We ran r2SCAN meta-GGA on the (110) surface of CsCl-type CsI [Pm-3m] (6.4 Å film) (remark: doubtful: it includes the strain energy of another functional's geometry) and found that its surface energy is 0.1 J/m².

When the (100) surface of HfNi2GaAs [I4mm] (3.8 Å film) is calculated with MACE-MPA-0 (machine-learned potential), the surface energy is 1.4 J/m².

We ran DFT-LDA on the (11-20) surface of ordered Na0.5K0.5Cl [R-3m] (film thickness 8.5 Å) (remark: doubtful: it includes the strain energy of another functional's geometry) and found that its surface energy is 0.3 J/m².

When the (110) surface of cubic Mn3Ga [Fm-3m] (film thickness 6.0 Å) is calculated with DFT (PBEsol) (remark: not the ground state; doubtful), the surface energy is 2.0 J/m².